Task: estimate the DSH result for Se substituting for P in Mg2PN3 (Cmc21) (1 in 6).
Answer: calculated gap between filled and empty levels 3.034 eV, net spin moment of the cell 1 μB and largest spin moment on one atom 0.420 μB